Crystal	Space group	Case	Method	Remark	Result
Mg2SiO4	No. 227	Co_{Mg}, 1 of 16 replaced	PBEsol+SOC	-	net spin moment of the cell 2.997 μB; largest spin moment on one atom 2.517 μB; largest orbital moment on one atom, in size 0.779 μB
Al3GaSb3As	No. 160	Sn_{Sb}, with 16.7% tin	DFT (LDA)	-	calculated gap between filled and empty levels 0.000 eV
Zr4NiBi2	No. 140	-	hybrid DFT (HSE06)	-	calculated band gap 0.00 eV
Sc2FeSi2	No. 12	Al_{Si} (3-fold site), 1 of 12 replaced	vdW-DF2	doubtful: it includes the strain energy of another functional's geometry	substitution energy 0.45 eV
Ru2GaP	P4/mmm	neutral Ru vacancy, 32-atom cell	hybrid DFT (HSE06)	doubtful: the average over energy may be far from the value at the Fermi level itself, and can even change the other way	density of states within about 0.4 eV of the Fermi level 0.218 states/eV per atom
Ag7Zn2Ga2	No. 44	(010) facet, d_slab = 5.9 Å	hybrid DFT (HSE06)	-	work function 4.13 eV
In4Te2SeS	No. 160	Si_{In} (site 1 of 4), 1 of 16 replaced	PET-OMat-S+D3(BJ) (machine-learned potential)	-	substitution energy 0.92 eV
Sc2Cu2In	No. 127	(101) facet, d_slab = 12.3 Å	HISS	-	density of states within about 0.2 eV of the Fermi level 0.533 states/eV per atom
CsCl-type CoAl	-	substitutional vanadium impurity at the Co site, 1 of 16 replaced	DFT (PBEsol)	-	density of states within about 0.4 eV of the Fermi level 0.492 states/eV per atom; spin polarisation near the Fermi level 7.90 %; net spin moment of the cell 3.356 μB; largest spin moment on one atom 1.769 μB
LaCu4Al8	No. 12	Cd_{Al} (14-fold site), 1 of 16 replaced	DFT (PBEsol)	-	density of states within about 0.4 eV of the Fermi level 0.278 states/eV per atom
RhPt3Al4	No. 146	Pb_{Al} (next to 6 Al, 5 Pt and 2 Rh), 1 of 16 replaced	hybrid DFT (HSE06)	-	density of states within about 0.4 eV of the Fermi level 0.340 states/eV per atom
MoPt9Cu2	No. 123	neutral V_{Mo}, 48 atoms per supercell	DFT (r2SCAN)	-	density of states within about 0.4 eV of the Fermi level 0.911 states/eV per atom
Fe5O8	No. 12	-	hybrid DFT (HSE06)	-	largest spin moment on one atom 4.185 μB
YRuRh2C	No. 123	neutral V_{Rh}, 30 atoms per supercell	DFT (r2SCAN)	-	density of states within about 0.4 eV of the Fermi level 0.486 states/eV per atom
CaAg2In	No. 194	-	DFT (r2SCAN)	-	calculated band gap 0.00 eV
TaV2WTe8	No. 44	-	r2SCAN+rVV10	-	net magnetic moment 0.17 μB per atom